r²SCAN run on orthorhombic BaAc2O4 (No. 63), (1 3 0) face (remark: on (130), C next to Ac and Ba, H to O) finished: adsorption energy ΔE_ads of CH4 dissociated into neighboring fragments, calculated with r2SCAN = 0.50 eV
HSE06 run on rhombohedral Cs3Bi2Cu3O6 (No. 166) finished: magnetization M = 0.00 Bohr magnetons per atom
r²SCAN run on IrBi2 (P21/c) finished: hydrogen adsorption energy calculated with the r²SCAN functional = -0.62 eV, r2SCAN-calculated adsorption energy E_ads for CO = -2.10 eV, difference in adsorption energy (H minus CO) at the r2SCAN level = 1.48 eV
r2SCAN+U+rVV10 run on trigonal Ag15Co15In2Sb2O38 (No. 143) finished: sliding barrier ΔE_slide = 2.13 meV/Å^2
r²SCAN run on tetragonal HfTa2B2 (No. 136), dilute Cu impurity finished: dissolution energy of copper = 0.34 eV, enthalpy of dissolution per Cu atom at saturation = 0.80 eV, Cu solute misfit volume ΔV = -4.9 Å³, heat of solution at saturation minus that from the element = 0.46 eV
r2SCAN+U run on tetragonal Ba2SrFe2TiO8 (No. 123), (1 0 3) face finished: E_surf = 1.08 J m⁻²
r²SCAN run on rhombohedral Ni3Pt2 (No. 166), (0001) face, slab: large finished: oxygen adsorption energy calculated with the r²SCAN functional = 2.45 eV, r2SCAN-calculated adsorption energy E_ads for OOH = 4.30 eV, difference in adsorption energy (O minus OOH) at the r2SCAN level = -1.85 eV
HSE06 run on rhombohedral CdSnO3 (cadmium metastannate) (No. 161) finished: ΔEf = -1.43 eV per atom
HSE06 run on cubic Zr3Au4Sn4 (No. 215) finished: calculated energy gap = 0.58 eV
r²SCAN run on cubic K3BiO3 (No. 217) finished: crystal density = 4.07 g cm⁻³, energy relative to competing phases = -86 meV per atom, atomisation energy per atom = 3.43 eV per atom
r²SCAN run on Hf2TaGaC2 (P-3m1) finished: B0 = 179 GPa
r²SCAN run on orthorhombic LaY2S4 (No. 63) finished: shear modulus of elasticity = 39 GPa, Young's modulus = 100 GPa
r2SCAN+rVV10 run on rhombohedral KLaTe2 (No. 166), (10-14) face finished: E_surf = 0.39 J m⁻²
r²SCAN run on Rb2BaCu4O8 (C2/m) finished: B0 = 51 GPa
r²SCAN run on HfCo5 (F-43m), interstitial H finished: binding energy of a single interstitial H atom = -0.25 eV, effective volume of one added hydrogen atom = 2.9 Å³, H-induced change in net cell magnetic moment (one atom added) = -0.28 μ_B, drop in the cell's total magnetization with one H atom added = 0.28 μ_B
r²SCAN run on YMg7 (Cmcm), (120) surface finished: work function Φ = 3.44 eV
r2SCAN+U run on CsLiNi12Sb2O18 (P-1) finished: maximum local moment m_max = 1.67 μ_B, magnetisation μ0M = 0.00 T, energetic preference for ferromagnetism over the lowest-lying alternative ordering = -63 meV per magnetic atom
r2SCAN+rVV10 run on orthorhombic CsLa2Ti6Bi10 (No. 69) finished: area-averaged γ of the equilibrium crystal shape (ECS) = 0.53 J m⁻², percentage area of the main crystallographic form in the equilibrium habit = 55 %, ECS flatness = 2.8, elongation of the equilibrium morphology = 1.01, sphericity of the equilibrium crystal shape = 0.78, formation energy at a particle size of 5 nm = -0.415 eV per atom
r²SCAN run on KNa2VO4 (I-42m) finished: cell volume per atom = 14.9 Å³/atom
HSE06 run on rhombohedral Rh2O3 (rhodium(III) oxide) (No. 167) finished: calculated energy gap = 2.55 eV [lab value: optical gap = 1.22 eV (corundum, 298 K, indirect, reflectance)]
r²SCAN run on monoclinic Li4NiSn4O12 (No. 7) finished: cell volume per atom = 10.9 Å³/atom
r2SCAN+U run on triclinic Ni8CrGe7Te8O48 (No. 1) finished: ΔEf = -1.43 eV per atom
r²SCAN run on tetragonal LaSn (No. 141) finished: lowest antisite pair formation energy = 3.42 eV
r2SCAN+rVV10 run on orthorhombic perovskite strontium hafnate (No. 62), (0 1 0) face finished: E_surf = 1.51 J m⁻²
r2SCAN+U+rVV10 run on K2Pd2V2OS7 (P21) finished: cell volume per atom = 23.8 Å³/atom
r2SCAN+rVV10 run on half-Heusler MnPtBi finished: cell volume per atom = 21.4 Å³/atom
r²SCAN run on tetragonal Ba2Os2Cu4P5 (No. 139) finished: ΔEf = -0.59 eV per atom
r²SCAN run on monoclinic TaMo5N9 (No. 8) finished: energy relative to competing phases = 10 meV per atom, N(EF) = 0.12 per eV per atom
r2SCAN+rVV10 run on trigonal SrCd2Sb2 (No. 164) finished: ΔEf = -0.64 eV per atom
r²SCAN run on rhombohedral Pt3In5 (No. 166), Vac_Pt^{0} finished: change in total supercell magnetisation on introducing a vacancy = 0.00 μ_B
r2SCAN+rVV10 run on rhombohedral Ag6BiO8(CO3) (No. 160) finished: crystal density = 7.02 g cm⁻³, energy relative to competing phases = 31 meV per atom, atomisation energy per atom = 3.72 eV per atom, N(EF) = 0.50 per eV per atom
HSE06+D3 run on rhombohedral HgCd4Te5 (No. 160) finished: magnetization M = 0.00 Bohr magnetons per atom